Computed values

1. alpha-quartz SiO2 [P3221], interstitial O, net spin 1 μB at charge -1 and 0 μB at charge -2, in a metastable form at charge -1: HISS (remark: from an extrapolated curve; such barriers missed their lab check, and real ones can be far lower) classical barrier for hole capture at charge state -2 (configuration-coordinate diagram) 1.63 eV
2. GaN, Ga vacancy defect, net spin 0 μB at charge +1 and 1 μB at charge 0, in a metastable form at charge 0: hybrid DFT (HSE06) (remark: the spin is unsure; may be a broken-symmetry spin state; from an extrapolated curve; such barriers missed their lab check, and real ones can be far lower) classical barrier for hole capture at charge state 0 (configuration-coordinate diagram) 0.01 eV
3. β-Si<sub>3</sub>N<sub>4</sub> [P6<sub>3</sub>/m], substitutional Pt impurity at the Si site, net spin 0 μB at charge 0 and 1 μB at charge -1: DD-r²SCAN (remark: a lower electronic state was found; such barriers missed their lab check, and real ones can be far lower) classical barrier for hole capture at charge state -1 (configuration-coordinate diagram) 1.67 eV, hole capture barrier from Marcus theory (initial charge state -1) 0.78 eV
4. InGaZnO<sub>4</sub> [P2/m], substitutional P impurity at the O site, with its cations ordered, on the O site with 3 In + 1 Zn neighbours at a mean 2.12 Å, net spin 0 μB at charge +7 and 1 μB at charge +6, in a metastable form at charge +6: hybrid DFT (HSE06) (remark: it has rearranged away from the named sites; one charge is never the lowest (negative U); an unsure charge correction; from an extrapolated curve; such barriers missed their lab check, and real ones can be far lower) classical e⁻ capture barrier (CCD curve crossing, q<sub>initial</sub> = +7) 0.01 eV, Marcus activation energy for electron capture by the defect in charge state +7 0.00 eV, hole capture barrier from Marcus theory (initial charge state +6) 0.10 eV
5. 4H-SiC [P6<sub>3</sub>mc], substitutional Ni impurity at the Si site, on the hexagonal site of Si, net spin 2 μB at charge 0 and 3 μB at charge -1: DFT (r2SCAN) (remark: from an extrapolated curve; such barriers missed their lab check, and real ones can be far lower) classical barrier for hole capture at charge state -1 (configuration-coordinate diagram) 0.35 eV
6. monoclinic HfO2 [P21/c], vanadium (V, which isn't a vacancy) on Hf's site, net spin 2 μB at charge -1 and 3 μB at charge -2: hybrid DFT (HSE06) (remark: such barriers missed their lab check, and real ones can be far lower) classical e⁻ capture barrier (CCD curve crossing, q<sub>initial</sub> = -1) 0.00 eV, Marcus activation energy for electron capture by the defect in charge state -1 0.00 eV
7. monoclinic ZrO<sub>2</sub> [P2<sub>1</sub>/c], substitutional Ru impurity at the Zr site, net spin 1 μB at charge -1 and 0 μB at charge -2: HISS (remark: such barriers missed their lab check, and real ones can be far lower) classical e⁻ capture barrier (CCD curve crossing, q<sub>initial</sub> = -1) 0.11 eV, Marcus activation energy for electron capture by the defect in charge state -1 0.09 eV
8. Si, Sb–vacancy pair (E center), net spin 1 μB at charge 0 and 0 μB at charge -1, in a metastable form at charge 0: HISS (remark: the spin is unsure; may be a broken-symmetry spin state; it has rearranged away from the named sites; a lower electronic state was found; one vibration describes it poorly; the carrier changes its orbital on the way; such barriers missed their lab check, and real ones can be far lower) classical e⁻ capture barrier (CCD curve crossing, q<sub>initial</sub> = 0) 0.26 eV, Marcus activation energy for electron capture by the defect in charge state 0 0.06 eV